When CsRbIn2I8 (R-3) is calculated with hybrid DFT (HSE06), the calculated VBM–CBM gap is 3.46 eV. We ran hybrid DFT (HSE06) on Er2TeSe2 (Immm) (remark: 4f levels left out) and found that its calculated VBM–CBM gap is 2.03 eV. When cubic SnRuMnNb (F-43m) is calculated with hybrid DFT (HSE06), the calculated VBM–CBM gap is 0.00 eV. We ran hybrid DFT (HSE06) on MnIn2I8 (C2/m) and found that its calculated VBM–CBM gap is 2.55 eV. We ran DFT (r2SCAN) on tetragonal ZnIr₅Ru₄ (P4/mmm) and found that its calculated VBM–CBM gap is 0.00 eV. When Na2Mn2TaSe6 (C2/m) is calculated with hybrid DFT (HSE06), the calculated VBM–CBM gap is 0.00 eV. We ran r2SCAN+rVV10 on CaGa4Se7 (Pmn21) and found that its calculated VBM–CBM gap is 2.35 eV. When trigonal Mn₅Te₈ (P-3m1) is calculated with hybrid DFT (HSE06), the calculated VBM–CBM gap is 0.00 eV.